MgTiIr4Zn2 (P4/mmm) by r²SCAN => unscreened Drude plasma energy 5.58 eV, lowest-energy plasmon 16.97 eV, solar absorptance of an opaque sample 43 %, visible transmittance T_vis at a film thickness of 10 nm 19 %, spectral width of the indefinite-permittivity range 0.00 eV, absorptive part ε_2 of the interband dielectric function averaged from 800 to 2500 nm 22
Th2Pd2In (P4/mbm) by r²SCAN => reflectivity for light of wavelength 450 nm 48 %, reflectivity for light of wavelength 550 nm 54 %, reflectivity for light of wavelength 633 nm 55 %, reflectivity for light of wavelength 650 nm 55 %